At the rev-vdW-DF2 level, SiF4_ads → SiF3_ads + F_ads on silicon-terminated CoSi2(111) (remark: not checked against measurements) shows a reaction energy (each species adsorbed separately) of -0.46 eV.
At the BEEF-vdW on rev-vdW-DF2 geometries level, an ordered monolayer of the carboxylic acid C7HF5O2 (R-COOH → RCOO* + ½ H2, R = pentafluorophenyl) on unmodified copper (111) (remark: not checked against measurements; a small difference, which magnifies errors) shows a reaction energy per added molecule (on going from 2.60 to 3.04 per nm², negative if favourable) of -1.1 eV and a reaction energy per added molecule (on going from 3.04 to 3.64 per nm², negative if favourable) of -1.4 eV.
According to ωB97M-V/SMD//B3LYP-D4, the aqueous cleavage of the Sb-O bond of Sb(OH)2-OSb(OH)2 (a cluster model of the native oxide of a III-V compound of Sb) by F⁻ (extra explicit waters: 3, etchant: 1 M, mechanism: associative) (remark: this method missed its lab check) has a gas-phase electronic part of the Gibbs energy barrier at 25 °C of -124.8 kJ/mol, a continuum solvation part of the Gibbs energy barrier at 25 °C of 122.4 kJ/mol, a zero-point part of the Gibbs energy barrier at 25 °C of 2.0 kJ/mol, a thermal enthalpy part of the Gibbs energy barrier at 25 °C of -8.0 kJ/mol and an entropic (-TΔS) part of the Gibbs energy barrier at 25 °C of 74.4 kJ/mol.
At the r²SCAN on r²SCAN+rVV10 geometries level, a Hf atom (bonded to 2 Cl and 10 C) of gaseous dichlorobis(cyclopentadienyl)hafnium (HfCp2Cl2) (free gas-phase molecule) shows a Bader charge of Hf (ground state) of 2.19 e and a Bader charge of Hf (with the core hole, counting its charge) of 2.08 e.
According to DD-r²SCAN, a hydrogen–nitrogen defect pair (H_i–N_i) in baddeleyite-type hafnia (total magnetic moment 0 μB for q = +2 and 1 μB for q = +1, metastable configuration at q = +2) (remark: one charge is never the lowest (negative U)) has a mass-weighted displacement ΔQ between the charge states (+2/+1) of 5.33 amu^½ Å and a largest displacement of an atom between the charge states (+2/+1) of 0.63 Å.
According to r²SCAN+rVV10, HCHO on 2×1-reconstructed Si0.5Ge0.5(100) with both atoms of each dimer capped by one H (adsorbed as the whole molecule, 0.82 per square nanometre) (remark: not checked against measurements; one random arrangement of the alloy; at best metastable, as a reacted form is lower in r2SCAN+rVV10) has an adsorption energy (negative if bound) of -0.27 eV.
According to HISS, one N atom replacing one O atom in amorphous In-Zn oxide (In:Zn atomic ratio 1:3) (O site with bond lengths of 1.99, 2.02 Å (O–Zn) and 2.13, 2.30 Å (O–In) before defect formation, εF at the CBM, μ = ½E(N2) and ½E(O2)) (remark: a learned potential made the glass; not checked against measurements, and a related check on crystals missed; a single hole may be bound too weakly; one site in one model) has a formation energy (charge 0) of 5.01 eV.
At the HSE06 ΔSCF on r²SCAN geometries level, a Ga atom (neighbours O at 1.88, 1.91, 1.94, 1.95 and 2.06 Å; nearest metal Ga at 2.71 Å) in a-Ga2O3 (no defects, quench #4) (remark: not checked against measurements; a learned potential made the glass) shows a core-level Ga 2p binding-energy shift (relative to its element's mean in the defect-free film) of 0.12 eV.
According to PBEsol, the C11b MoSi2(110) / 7 atomic planes of N-terminated rock-salt TiN(111) / C11b MoSi2(110) junction (listed from the bottom up, matched at 3:7:3 surface cells, strained by up to 0.8%, each crystal's close-packed rows turned from the last one's by 19° then 19°) (remark: the same calculation in r2SCAN missed its lab check; an idealized interface) has a work of adhesion (between the TiN and the upper MoSi2) of 3.13 J/m².
According to HSE06 on r²SCAN geometries, an O atom (bonded to 3 In; 2.69 Å from the defect) at an O vacancy (charge 0; the missing O was bonded to 3 In; nearest metals In at 1.4 Å, In at 2.1 Å, In at 2.2 Å, In at 3.2 Å and In at 3.6 Å) in amorphous indium gallium zinc oxide with an atomic ratio of In:Ga:Zn = 10:1:1 (remark: such values missed their lab check; a learned potential made the glass) has a quadrupole coupling C_Q of ¹⁷O of 4.87 MHz.
At the LAK on r²SCAN geometries level, a Zn atom (bonded to 3 O at 1.83 to 2.01 Å) in amorphous InGaZnO4 of low density (4.75 g/cm³) (defect-free, quenched sample 2) (remark: such values missed their lab check; a learned potential made the glass) shows a quadrupole coupling C_Q of ⁶⁷Zn of 51.6 MHz.
At the RPBE + transition-state theory with r²SCAN vibrations level, orthorhombic Rh2Si in #62 (0.2 at.% Si-rich) (remark: the same calculation in r2SCAN missed its lab check on diffusion in compounds; a lower path may exist) shows a Arrhenius activation energy at 300 °C of the net-transport (not tracer) diffusivity of Si (along c) of 1.24 eV, a log10 of the net-transport (not tracer) diffusivity of Si in cm²/s at 100 °C (along c) of -22.7, a log10 of the net-transport (not tracer) diffusivity of Si in cm²/s at 300 °C (along c) of -16.8 and a log10 of the net-transport (not tracer) diffusivity of Si in cm²/s at 400 °C (along c) of -15.1.
According to HSE06-D3(BJ)//r²SCAN+rVV10, the reaction AsH3(g) → AsH2* + H* (dissociative adsorption; AsH2 goes to the Ga atom and H to the Ge atom) at the two atoms of one dimer (bare Ge and bare Ga) on clean Ge(001) 2×1 (cell cross-section 2.56 nm² parallel to the surface) (remark: r2SCAN+rVV10 missed its lab check on barriers; a higher saddle may lie on the way; the adsorbed state is at another site) has an activation barrier (from the adsorbed state) of 0.86 eV.
According to HSE06, an oxygen–silicon divacancy (V_O–V_Si) in quartz (silicon dioxide) in #154 (total magnetic moment 0 μB for q = 0 and 1 μB for q = -1, metastable configuration at q = -1) has a mass-weighted displacement ΔQ between the charge states (0/-1) of 7.56 amu^½ Å and a largest displacement of an atom between the charge states (0/-1) of 0.89 Å.
At the r²SCAN+rVV10 level, the reaction MoCl5 → MoCl4* + Cl* at a full inhibitor layer of hexafluoroacetylacetone (enol) (bound by Hhfac → C5HO2F6* + ½ H2; 2.0 per nm²), less one molecule per cell, on bare W(110) slab (cell footprint 1.48 nm²) (remark: not checked against measurements; from a constrained structure, not a true saddle) shows a transition-state energy (relative to the separated reactants) of -6.23 eV and a shift of the transition-state energy by the inhibitor (inhibited less uninhibited surface, each at its best site) of 0.53 eV.
According to transition-state theory on HSE06-D3(BJ)//r²SCAN+rVV10, the reaction SiH3Cl(g) → SiH2Cl* + H* (dissociative adsorption) at the two atoms of one dimer (bare Si and bare Si) on otherwise hydrogen-covered silicon (001)-(2×1) surface (cell cross-section 2.36 nm² parallel to the surface) (remark: r2SCAN+rVV10 missed its lab check on barriers) has a log10 of the rate of crossing the barrier in s⁻¹ (from the gas at 1 Torr, per free site, 600 °C) of 4.1, a log10 of the rate of crossing the barrier in s⁻¹ (from the gas at 1 Torr, per free site, 800 °C) of 3.7, a log10 of the rate of crossing the barrier in s⁻¹ (from the gas at 1 Torr, per free site, 1000 °C) of 3.5, a log10 of the rate constant of crossing the barrier in s⁻¹ (from the adsorbed state, 400 °C) of 11.7, a log10 of the rate constant of crossing the barrier in s⁻¹ (from the adsorbed state, 600 °C) of 11.8 and a log10 of the rate constant of crossing the barrier in s⁻¹ (from the adsorbed state, 800 °C) of 11.8.
According to PBEsol + Kubo-Greenwood, H atoms randomly occupying interstitial sites in orthorhombic nickel monosilicide in #62 (defect-to-lattice-site ratio 3.1:100, frozen ions, orientationally averaged) (remark: not checked against measurements; the extrapolation to zero broadening is over 20% unsure; may be somewhat high, as the method gives the perfect crystal a resistivity too) has a residual resistivity of 3.4 μΩ cm and a residual resistivity per defect concentration of 1.1 μΩ cm per % of sites.
According to rev-vdW-DF2, the CCN* → C2* + N* step on ruthenium/silicon-terminated CsCl-type RuSi(110) (remark: not checked against measurements) has a reaction energy (each species adsorbed separately) of 0.51 eV.
According to LAK on r²SCAN geometries, a Zn atom (neighbours O at 1.93, 1.95 and 2.00 Å; H at 1.69 Å; nearest metal Zn at 3.02 Å; 1.69 Å from the defect) at interstitial H (charge 0; as H on metal; nearest metals Zn at 1.6 Å, Zn at 1.7 Å, Ga at 2.6 Å, Zn at 2.7 Å and Zn at 2.9 Å) in non-crystalline Ga-Zn oxide of metal composition Ga:Zn = 1:2 (remark: a learned potential made the glass; the structure isn't a minimum in HSE06; this form is never the stable one in HSE06) has a net s spin on the atom (in its PAW sphere) of -0.004 electrons, a net p spin on the atom (in its PAW sphere) of 0.003 electrons and a net d spin on the atom (in its PAW sphere) of 0.043 electrons.
At the r²SCAN level, the bound O–vacancy pair, with the vacancy on the Hf site, in cubic hafnium mononitride in #225 (O with 3 Hf and 4 N neighbors) shows a vibrational energy ħω of O in the fixed host (lowest of three modes) of 62 meV, a vibrational energy ħω of O in the fixed host (middle of three modes) of 80 meV and a vibrational energy ħω of O in the fixed host (highest of three modes) of 80 meV.
According to DD-PBE0, V_O defect in amorphous In-Zn oxide, In/Zn = 5/1 (174-atom cell, configuration 3) (remark: a learned potential made the glass; not checked against measurements; corrected for the glass's own relaxation) has a transition level below conduction band (+2/0, between each charge's most stable site) of -0.36 eV.
According to r²SCAN+rVV10, the reaction O-H* + O-HfCl3* → (O)2HfCl2* + HCl (later ligand exchange; following O-H* + HfCl4 → O-HfCl3* + HCl; the grafted Hf is bonded to one O and two OH of the surface) on hydroxylated hexagonal La2O3(0001) with a surface OH concentration of 10.0 × 10¹⁴ cm⁻² (cell cross-section 1.20 nm² parallel to the surface) (remark: this method missed its lab check on barriers; a lower path may exist; the saddle may be that of another motion) has an activation barrier of 1.81 eV, a reverse barrier (from the adsorbed products) of 0.11 eV and an overall barrier (largest rise from any state to a later one, desorption included) of 2.18 eV.
At the binary-encounter-Bethe (BEB) theory on Hartree-Fock orbitals with an ωB97M-V threshold level, gaseous PPhCl2 (name: dichloro(phenyl)phosphine) (remark: not checked against measurements) shows a peak total electron-impact ionization cross section of 21.1 Å² and an electron energy at the peak of the ionization cross section of 72 eV.
At the r²SCAN+rVV10 level, the reaction O-H* + Ru(tmm)(CO)3 → O-Ru(CO)3(tmm·H)* (Ru(tmm)(CO)3 = tricarbonyl(trimethylenemethane)ruthenium) at a full inhibitor layer of (dimethylamino)trimethylsilane (bound by SiMe3(NMe2) + H* → SiC3H9* + C2H7N; 2.7 per nm²), less one molecule per cell, on OH-terminated a-MoO3 (4.1 OH/nm²) as a model for molybdenum native oxide (cell footprint 1.46 nm²) (remark: not checked against measurements; from a constrained structure, not a true saddle; one patch of a glass that a learned potential made) shows a transition-state energy (relative to the separated reactants) of -0.11 eV and a shift of the transition-state energy by the inhibitor (inhibited less uninhibited surface, each at its best site) of -0.16 eV.